| Crystal | Symmetry | Case | Functional | Atomic volume [Å³ per atom] |
|---|---|---|---|---|
| GaAlTiCd | Pmmm | superlattice period 1 + 1 | rev-vdW-DF2 | 17 |
| SnTiO4 | P2/c | superlattice period 1 + 1 | PET-OMat-S (machine-learned potential) | 11 |
| V3Hf | P4/nmm | - | r²SCAN+D3(BJ) | 15 |
| Al2NbTi | P4/mmm | superlattice period 1 + 1 | PET-OMat-S (machine-learned potential) | 17 |